When a Ge vacancy near the interface of SiO2 on Si0.5Ge0.5(001) strained to Si (6.2 Å into the Si0.5Ge0.5 from interface 2, at a site bonded to 2 Ge + 2 Si) is calculated with HISS (remark: one site in one model; one charge is only metastable; a nearby site is lower; a lower state of another sort isn't counted; not converged with the cell's size; the same calculation in HSE06 missed its lab check), the transition level above valence band of Si0.5Ge0.5 (-2/-3) is 1.54 eV.